Simulation summary

compound, symmetry, system, observed, method, remark, c-axis κ_lat at 300 K [W/(m K)]
ordered Mg0.25Cd0.75S, "P3m1, No. 156", -, -, DFT (PBEsol), doubtful, 7.213
2H-WTe2, P63/mmc, -, -, r²SCAN+rVV10, doubtful: two programs disagree under rVV10, 2.548
Mg3BN3, "P4/mmm, No. 123", +1.2% [001] uniaxial strain, -, DFT (r2SCAN), doubtful, 12.30
AgCu2AsSe4, "I-42m, No. 121", -, -, DFT (r2SCAN), doubtful, 1.019
Al6PAs5, "P-4m2, No. 115", -, -, DFT (r2SCAN), doubtful: two programs disagree under PBEsol, 40.17
GaBAs2, "P-4m2, No. 115", -, -, DFT (r2SCAN), doubtful: two programs disagree under PBEsol, 49.30
2H-WSe2, "P6_3/mmc, No. 194", -, "thermal conductivity = 2 W/(m K) (along c, bulk)", r²SCAN+rVV10, doubtful, 2.639
CaZn5O6, P31m, -, -, DFT (PBEsol), doubtful: two programs disagree under PBEsol, 13.26